TS2 for cleavage of the Si–Ge bond of the SiGe model cluster SiH$_2$(OH)-Ge(GeH$_3$)$_3$ by HF in water, 3 further explicit waters, etchant at 1 mol/L, associative path; at this point: Si-Ge breaks; ωB97M-V/SMD//B3LYP-D4; Si-Ge Wiberg bond order (bond to the leaving group) 0.28; intrinsic atomic orbital charge on the central Si 1.36 e; intrinsic atomic orbital charge on the leaving Ge -0.38 e
the first transition state in the aqueous cleavage of the Si-Ge bond of SiH2(GeH3)-GeH3 (a cluster model of SiGe) by HF, 3 further explicit waters, etchant at 1 mol/L, associative path; at this point: Si-F forms and 2 H transfers; ωB97M-V/SMD//B3LYP-D4; Si-Ge Wiberg bond order (bond to the leaving group) 0.79; intrinsic atomic orbital charge on the central Si 0.57 e; intrinsic atomic orbital charge on the leaving Ge 0.03 e; Si-F Wiberg bond order (forming bond) 0.27
the first transition state in the aqueous oxidation of the Si-Ge bond of Si(GeH3)(OH)2-GeH3 (a cluster model of SiGe) by peracetic acid with HF, 3 further explicit waters, etchant at 1 mol/L, its parts already together, multistep oxidation; at this point: Si-O forms and H transfer; ωB97M-V/SMD//B3LYP-D4; Si-Ge Wiberg bond order (bond to the leaving group) 0.92; intrinsic atomic orbital charge on the central Si 1.13 e; intrinsic atomic orbital charge on the leaving Ge 0.18 e; Si-O Wiberg bond order (forming bond) 0.23
first transition state in the aqueous oxidation of the Si-Ge bond of Si(GeH3)(OH)2-GeH3 (a cluster model of SiGe) by ClO⁻, 3 further explicit waters, etchant at 1 mol/L, multistep oxidation; at this point: Si-O forms; ωB97M-V/SMD//B3LYP-D4 (remark: the vibrations don't confirm a saddle); Si-Ge Wiberg bond order (bond to the leaving group) 0.91; intrinsic atomic orbital charge on the central Si 1.16 e; intrinsic atomic orbital charge on the leaving Ge 0.17 e; Si-O Wiberg bond order (forming bond) 0.13
TS2 structure for aqueous-phase Si–Ge scission of Si(GeH$_3$)(OH)$_2$-GeH$_3$ (a molecular model of SiGe) by the HF$_2$⁻ anion, 3 further explicit waters, etchant at 1 mol/L, associative path; at this point: Si-Ge breaks; ωB97M-V/SMD//B3LYP-D4; Si-Ge Wiberg bond order (bond to the leaving group) 0.33; intrinsic atomic orbital charge on the central Si 1.48 e; intrinsic atomic orbital charge on the leaving Ge -0.28 e
second transition state in the aqueous oxidation of the Si-Ge bond of SiF3-GeH3 (a cluster model of SiGe) by HO2⁻, 3 further explicit waters, etchant at 1 mol/L, multistep oxidation; at this point: Ge-O forms, Si-Ge breaks, O-O breaks and H transfer; ωB97M-V/SMD//B3LYP-D4; Si-Ge Wiberg bond order (bond to the leaving group) 0.57; intrinsic atomic orbital charge on the central Si 1.82 e; intrinsic atomic orbital charge on the leaving Ge 0.13 e
the intermediate in the aqueous oxidation of the Si-Ge bond of SiH(SiH3)2-GeH3 (a cluster model of SiGe) by H2O2, 3 further explicit waters, etchant at 1 mol/L, multistep oxidation; at this point: adduct; ωB97M-V/SMD//B3LYP-D4; Si-Ge Wiberg bond order (bond to the leaving group) 0.73; intrinsic atomic orbital charge on the central Si 0.34 e; intrinsic atomic orbital charge on the leaving Ge 0.00 e; Si-O Wiberg bond order (new bond) 0.33
second transition state for hydrolysis of the Si–Ge bond in the SiGe cluster model SiH(GeH$_3$)$_2$-GeH$_3$ in water, 3 further explicit waters, in pure water, associative path; at this point: Si-Ge breaks; ωB97M-V/SMD//B3LYP-D4; Si-Ge Wiberg bond order (bond to the leaving group) 0.24; intrinsic atomic orbital charge on the central Si 0.66 e; intrinsic atomic orbital charge on the leaving Ge -0.33 e
third transition state for cleavage of the Si–Ge bond in the SiGe cluster model Si(GeH$_3$)$_3$-GeH$_3$ by HF$_2$⁻ in aqueous solution, 3 further explicit waters, etchant at 1 mol/L, associative path; at this point: H transfer; ωB97M-V/SMD//B3LYP-D4; Si-Ge Wiberg bond order (bond to the leaving group) 0.04; intrinsic atomic orbital charge on the central Si 0.61 e; intrinsic atomic orbital charge on the leaving Ge -0.10 e
second intermediate in the aqueous cleavage of the Si-Ge bond of SiH2F-GeH3 (a cluster model of SiGe) by F⁻, 3 further explicit waters, etchant at 1 mol/L, associative path; at this point: adduct; ωB97M-V/SMD//B3LYP-D4; Si-Ge Wiberg bond order (bond to the leaving group) 0.73; intrinsic atomic orbital charge on the central Si 1.16 e; intrinsic atomic orbital charge on the leaving Ge -0.01 e; Si-O Wiberg bond order (new bond) 0.25
the transition state in the aqueous oxidation of the Si-Ge bond of SiH2(GeH3)-GeH3 (a cluster model of SiGe) by peracetic acid, 3 further explicit waters, etchant at 1 mol/L, one-step oxidation; at this point: Si-O forms, Ge-O forms, Si-Ge breaks, O-O breaks and H transfer; ωB97M-V/SMD//B3LYP-D4; Si-Ge Wiberg bond order (bond to the leaving group) 0.76; intrinsic atomic orbital charge on the central Si 0.53 e; intrinsic atomic orbital charge on the leaving Ge 0.19 e; Si-O Wiberg bond order (forming bond) 0.41
the first intermediate in the aqueous cleavage of the Si-Ge bond of Si(OSiH3)(GeH3)2-GeH3 (a cluster model of SiGe under its native oxide) by OH⁻, 3 further explicit waters, etchant at 1 mol/L, associative path; at this point: adduct; ωB97M-V/SMD//B3LYP-D4; Si-Ge Wiberg bond order (bond to the leaving group) 0.89; intrinsic atomic orbital charge on the central Si 0.90 e; intrinsic atomic orbital charge on the leaving Ge 0.13 e
third transition state for cleavage of the Si–Ge bond in the SiGe cluster model SiH(GeH$_3$)(SiH$_3$)-GeH$_3$ by HF$_2$⁻ in aqueous solution, 3 further explicit waters, etchant at 1 mol/L, associative path; at this point: 2 H transfers; ωB97M-V/SMD//B3LYP-D4; Si-Ge Wiberg bond order (bond to the leaving group) 0.03; intrinsic atomic orbital charge on the central Si 0.74 e; intrinsic atomic orbital charge on the leaving Ge -0.14 e
second intermediate in the aqueous oxidation of the Si-Ge bond of SiH2(OH)-GeH3 (a cluster model of SiGe) by peracetic acid, 3 further explicit waters, etchant at 1 mol/L, multistep oxidation; at this point: adduct; ωB97M-V/SMD//B3LYP-D4; Si-Ge Wiberg bond order (bond to the leaving group) 0.96; intrinsic atomic orbital charge on the central Si 0.85 e; intrinsic atomic orbital charge on the leaving Ge 0.17 e
second transition state in the aqueous cleavage of the Si-Ge bond of SiH2(GeH3)-GeH3 (a cluster model of SiGe) by HF with acetic acid, 3 further explicit waters, etchant at 1 mol/L, its parts already together, associative path; at this point: Si-Ge breaks; ωB97M-V/SMD//B3LYP-D4; Si-Ge Wiberg bond order (bond to the leaving group) 0.06; intrinsic atomic orbital charge on the central Si 0.91 e; intrinsic atomic orbital charge on the leaving Ge -0.34 e
1st TS of Si-Ge scission in SiGe wet etching (etchant HF, water solvent, cluster model SiH(GeH$_3$)F-GeH$_3$), 3 further explicit waters, etchant at 1 mol/L, associative path; at this point: Si-F forms and H transfer; ωB97M-V/SMD//B3LYP-D4; Si-Ge Wiberg bond order (bond to the leaving group) 0.97; intrinsic atomic orbital charge on the central Si 0.82 e; intrinsic atomic orbital charge on the leaving Ge 0.20 e; Si-F Wiberg bond order (forming bond) 0.15